First-principles data

- LaTaN2O in Fmm2, #42, Ge_N (4-fold site), 1-in-12 replacement: r2SCAN+D3(BJ)-ATM energy of substitution 5.84 eV
- Zr6VGa2 in P-62m: optB88-vdW (remark: doubtful: it includes the strain energy of another functional's geometry) formation enthalpy -0.27 eV atom⁻¹
- AgMnTiS4 in Imma, #74, Cu_Ag, 1-in-4 replacement: HSE06 (remark: doubtful: it includes the strain energy of another functional's geometry) energy of substitution -0.47 eV
- Ti10ZnSb5 in C2, #5: PBEsol (remark: doubtful: the average over energy may be far from the value at the Fermi level itself, and can even change the other way) DOS near EF (about ±0.4 eV) 0.931 states/eV per atom
- YTiF6 in Fm-3m, #225, (001) face, thickness t = 12.4 Å: HSE06 ionization potential (IP) 5.71 eV
- Ti2C in P-3m1, #164, neutral V_C, Ti-rich case, periodic cell with 27 atoms: r2SCAN defect formation energy 0.61 eV
- In2GaTeSe2, sheet: HSEsol computed largest spacing between adjacent energy levels near the Fermi level 2.101 eV, computed E_gap (HOMO-LUMO) 2.101 eV
- ordered Hg0.4Zn0.6Se in Imm2, #44, (100) face, thickness t = 8.2 Å: HSE06 computed E_gap 2.05 eV